| formula | symmetry | case | theory | remark | result | lab value |
|---|---|---|---|---|---|---|
| Ba5Bi2P | P-1, #2 | point defect Se_P, 1 in 4 | PET-OMAD-S (machine-learned potential) | - | substitution energy -1.20 eV | - |
| Sn3Pb | I-42d, #122 | - | HSE06 | - | computed band gap 0.00 eV | - |
| Sc6Se2S3 | C2/m, #12 | (010) slab, 11.0 Å film | LDA | doubtful: it includes the strain energy of another functional's geometry | surface energy 1.34 J/m² | - |
| MoNi2 | - | slab cut parallel to the (001) plane, about 8 Å thick ({0001} on the underlying hexagonal axes) | LDA | - | density of states within about 0.2 eV of the Fermi level 0.946 states/eV per atom | - |
| TiCu2Al | P4mm, #99 | - | TM | - | density of states within about 0.4 eV of the Fermi level 0.457 states/eV per atom | - |
| SrAgIn | P-62m | - | r2SCAN+SOC | - | density of states within about 0.2 eV of the Fermi level 0.579 states/eV per atom | - |
| CrBr2 | P42/mnm | (001) surface, 9.4 Å film | PBEsol+U | - | largest spin moment on one atom 3.846 μB | - |
| HfTi2MoN4 | P-3m1, #164 | point defect Hf_Ti^{0}, 32-atom cell | rMS-RPBEl | - | density of states within about 0.4 eV of the Fermi level 0.440 states/eV per atom | - |
| V2MoO6 | P42/mnm | (001) surface, 12.3 Å film | PBEsol | doubtful | surface energy 1.37 J/m² | - |
| 2H-zinc sulphide | - | point defect Mo_Zn, 1 in 18 | r2SCAN | - | lattice constant a 3.814 Å; lattice constant c 6.254 Å; mean distance from the doped site to its 4 nearest neighbours 2.359 Å; change in volume per atom 0.543 % | - |
| Ti2AlSn | P4/mmm, #123 | - | vdW-DF-cx | - | density of states within about 0.4 eV of the Fermi level 0.784 states/eV per atom | - |
| Ta3In | Pm-3n, #223 | - | SevenNet-0 (machine-learned potential) | - | Poisson's ratio (Hill average) 0.399; longitudinal speed of sound in a polycrystal 4.077 km/s; transverse speed of sound in a polycrystal 1.670 km/s; elastic Debye temperature 210.8 K | - |
| Pd3AuTe8 | C2/m | neutral Au-on-Pd antisite (site 2 of 2), 36-atom cell, from the pure elements | PBEsol | doubtful: the cell, or its vacuum, may be too small for this result | formation energy 0.84 eV | - |
| gallium(III) sulfide | Cmc21, #36 | nanosheet, 2 layers | LDA | - | computed smallest direct gap 1.754 eV | bulk Ga2S3 (Cc): band gap = 3.4 eV |
| Pt5Cu2Ga | Pbam, #55 | (100) slab, 8.1 Å film | r2SCAN | - | mean distance to the nearest neighbour 2.549 Å; distance between the film's outermost nuclei 7.225 Å; shortest distance between two atoms 2.457 Å | - |
| Sr3Si5 | P31m | neutral Si vacancy (3-fold site), 48-atom cell | PBEsol | - | density of states within about 0.4 eV of the Fermi level 0.383 states/eV per atom | - |
| 12H polytype of cadmium iodide | P-3m1, #164 | nanosheet, 1 layer | rev-vdW-DF2 | - | electron affinity 4.11 eV | - |
| Mg4ScSe5 | I4/mmm, #139 | (100) slab, 7.7 Å film | r2SCAN | - | work function 3.19 eV | - |
| NiCu2Zn3 | P-3m1, #164 | - | r2SCAN | - | density of states within about 0.4 eV of the Fermi level 0.352 states/eV per atom | - |
| Pb4Cd2Se5Te | P-3m1, #164 | - | PBEsol | - | volume 27.1 Å³ per atom | - |
| Y9Sn3PTe5 | C2 | far pair | HSE06 | doubtful: it includes the strain energy of another functional's geometry | interaction energy of the pair (negative for attraction) 0.045 eV | - |
| Mg4PdBi | C2/c, #15 | (001) slab, 7.9 Å film | HSE06 | - | computed band gap 0.00 eV | - |
| PbHf2ZrO7 | P21/m, #11 | - | SevenNet-l3i5+D3(BJ) (machine-learned potential) | - | formation energy -3.07 eV per atom | - |
| Tl2HfSe3 | P21/m, #11 | - | HSE06 | - | shortest distance between two atoms 2.588 Å | - |